formula, space group, case, functional, remark, result
orthorhombic BCN, Cmc21, -, r2SCANh, -, calculated band-gap energy 1.34 eV
K3Co2O5, P1, -, r2SCAN+U, -, calculated density 3.10 g/cm³; decomposition energy (negative if stable) 24 meV/atom
monoclinic Ba3Er2O6, C2/m, -, DFT-HSE06, -, V/N 18.5 Å^3/atom
tetragonal LaPd6Al, I4/mmm, -, DFT-r2SCAN, -, enthalpy of formation -0.70 eV per atom
triclinic HfNbIr4B4, P1, -, DFT-r2SCAN, -, V/N 11.8 Å^3/atom
Rh2VGe, Fm-3m, -, DFT-r2SCAN, -, magnetic moment 0.75 μ_B/atom
W2MoN2, R-3m, -, DFT-r2SCAN, -, calculated density 14.49 g/cm³; cohesive energy 6.60 eV per atom; total DOS at the Fermi energy 0.49 per eV per atom
trigonal Ni2SeBr2, P-3m1, "double counting: following, kelvin: 600", "PBEsol+DMFT at 600 K, paramagnetic", -, paramagnetic DFT+DMFT gap 2.7 eV; maximum single-axis long-lived local moment of the paramagnetic phase from DMFT 1.8 μB; largest instantaneous local magnetic moment along one axis from DMFT 1.86 μB
PbHg2I6, C2/m, -, r2SCAN+rVV10, -, enthalpy of formation -0.43 eV per atom
monoclinic Mn3Cl8, C2/m, -, r2SCAN+rVV10, the magnetic order is undecided, maximum atomic magnetic moment μ_max 4.36 μB; Js 0.14 T; absolute value of the spin polarization at EF 17 %; ferromagnetic stabilization energy relative to the lowest competing magnetic order -10.3 meV per magnetic atom
orthorhombic CdInCl3, Pnma, -, r2SCAN+rVV10, -, V/N 25.7 Å^3/atom
PbB2O3F2, C2/m, -, r2SCAN+rVV10, -, calculated density 6.08 g/cm³; cohesive energy 5.81 eV per atom